First-principles data

Within r2SCAN, Na substituting for Mo in A15 Mo3Si [Pm-3n] (1 in 24) is found to have an average DOS within approximately ±0.4 eV of the Fermi level of 0.471 states/eV per atom.

A (100) film of Ir2CoNi (about 7 Å thick, with Ru for the outermost Co) was studied in HSE06 (remark: doubtful), where its electron work function equals 4.93 eV.